crystal  space group  functional  remark  YSc2In2N5–YSc2Al2N5 mixing energy (Cm endmembers as reference) [meV per atom]
YSc2AlInN5  Cm  DFT (r2SCAN)  doubtful: the cell and its end members may not have kept one structure  19.56